Computed values

Ba₂ThTe₄ (111) [Pbam, no. 55] was studied in r²SCAN+rVV10, where its γ_surf equals 0.6 J m⁻². TbSb2 [Cmce] was studied in r²SCAN+rVV10, where its average volume per atom equals 27 Å^3/atom.